Calculated properties

Compound & Space group & Method & Optical anisotropy Δn & Optical refractive index \\
\hline
Mg₉Se₈I₂ & R3̄m, No. 166 & r²SCAN, of the electrons alone, at long wavelengths & 0.054 & 2.321 \\